Simulation summary

[optB88-vdW] Cs2LiInF6 [P-3m1, #164]: me* = 0.66 m0
[HISS+SOC] SnV2O6 [C2/c]: me* = 2.80 m0
[DFT (PBEsol)] LuIn3O4F4 [P1, #1]: me* = 0.30 m0
[DFT-LDA] Rb2YScSe4 [P2/m, #10] (remark: doubtful): me* = 0.63 m0